DFT results

diamond (C), pair made of a substitutional Be atom and a C vacancy, charge -1, spin 1/2, about Cs symmetry, nucleus: C with 4 C at 1.53 to 1.54 Å, 2.43 Å from the atom with the most spin, mean of 2 alike | DD-PBE0 on HSE06 geometries | isotropic HFCC for ¹³C 25.7 MHz | ¹³C anisotropic hyperfine parameter b (A∥ = a + 2b) 4.13 MHz | atomic spin population (Voronoi partitioning) 0.031 electrons
4H-SiC [P63mc], interstitial Ta, 4H polytype, charge +2, spin 1/2, about Cs symmetry, nucleus: C with 4 Si at 1.84 to 1.89 Å, 3.96 Å from the atom with the most spin, mean of 2 alike | r2SCAN on HSE06 geometries (remark: in a test radical the isotropic part was over 25% off the all-electron value) | isotropic HFCC for ¹³C 18.6 MHz | ¹³C anisotropic hyperfine parameter b (A∥ = a + 2b) 1.45 MHz